First-principles data

DFT (PBEsol) run on rhombohedral Ni3Be4Si2(11-20) slab (space group No. 160), non-spin-polarized finished: work function φ = 5.0 eV
r2SCAN meta-GGA run on orthorhombic Lu3GeS2(103) slab (space group No. 71) finished: work function φ = 3.1 eV
r2SCAN meta-GGA run on ScMgZn2 (space group Fm-3m), (110) surface finished: work function φ = 4.1 eV
r2SCAN meta-GGA run on tetragonal LiCuAl4(116) slab (space group No. 139) finished: work function φ = 4.1 eV
r2SCAN meta-GGA run on hexagonal Ta2V3Si(11-20) slab (space group No. 194) finished: work function φ = 3.7 eV
r2SCAN meta-GGA run on karelianite (vanadium sesquioxide), (01-12) slab finished: work function φ = 3.9 eV; vs expt.: V2O3 (R-3c): work function 4.9 eV (photoemission spectroscopy)
DFT (PBEsol) run on Sr2ReC2 (space group Pnma), (010) surface finished: work function φ = 3.2 eV
r2SCAN meta-GGA run on orthorhombic Fe2Pd(010) slab (space group No. 71) finished: work function φ = 4.1 eV
r2SCAN meta-GGA run on monoclinic Sr4LaPt2(311) slab (space group No. 15) finished: work function φ = 2.5 eV
r2SCAN meta-GGA run on orthorhombic Pd2AgAu2(311) slab (space group No. 65) finished: work function φ = 5.0 eV
DFT (PBEsol) run on orthorhombic BaAg4Cd(100) slab (space group No. 65) finished: work function φ = 3.7 eV
r2SCAN meta-GGA run on triclinic Sc7Ti2TaN10(103) slab (space group No. 2) finished: work function φ = 2.2 eV
r2SCAN meta-GGA run on orthorhombic LaInSb2(011) slab (space group No. 62) finished: work function φ = 3.8 eV
r²SCAN+rVV10 run on rhombohedral LiAu2(0001) slab (space group No. 166) finished: work function φ = 4.3 eV
r2SCAN meta-GGA run on full-Heusler MnCo2As(110) slab finished: work function φ = 4.4 eV
r2SCAN meta-GGA run on tetragonal FeNi2Pt(111) slab (space group No. 131) finished: work function φ = 4.6 eV
r²SCAN+rVV10 run on delta-Sb2Te(01-13) slab finished: work function φ = 4.4 eV
r2SCAN meta-GGA run on Ga4SnSb3 (space group I-42m), (102) surface finished: work function φ = 4.7 eV
r2SCAN meta-GGA run on rhombohedral RuSi7(02-21) slab (space group No. 148) finished: work function φ = 4.5 eV
r²SCAN+rVV10 run on orthorhombic CsLiYTe3(100) slab (space group No. 63) finished: work function φ = 4.7 eV
DFT (PBEsol) run on orthorhombic LuMgHf2N4(110) slab (space group No. 74) finished: work function φ = 2.2 eV
r²SCAN+rVV10 run on tetragonal CsKAs(110) slab (space group No. 127) finished: work function φ = 1.9 eV
r2SCAN meta-GGA run on orthorhombic K5Te(010) slab (space group No. 59) finished: work function φ = 2.4 eV
r2SCAN meta-GGA run on YZn2Ga (space group Cmcm), (100) surface finished: work function φ = 3.8 eV
r2SCAN meta-GGA run on monoclinic Sc3Se4(201) slab (space group No. 12) finished: work function φ = 4.1 eV
r2SCAN meta-GGA run on Pt2Si (space group Fm-3m), (100) surface finished: work function φ = 5.0 eV; vs expt.: Pt2Si (I4/mmm): work function 5.6 eV (approximate mid-value of reported values)
r2SCAN meta-GGA run on monoclinic ScZr4Os5(11-2) slab (space group No. 12) finished: work function φ = 4.3 eV
r²SCAN+rVV10 run on tetragonal BaAu2Ga2(001) slab (space group No. 139) finished: work function φ = 1.9 eV
DFT (PBEsol) run on orthorhombic ScHf2N3(150) slab (space group No. 71) finished: work function φ = 2.3 eV
r2SCAN meta-GGA run on orthorhombic Pd4CdSi3(210) slab (space group No. 31) finished: work function φ = 4.3 eV
r2SCAN meta-GGA run on orthorhombic PrNi5P2(121) slab (space group No. 71), non-spin-polarized finished: work function φ = 4.1 eV
r2SCAN meta-GGA run on hexagonal LuTaP2(10-14) slab (space group No. 194) finished: work function φ = 3.7 eV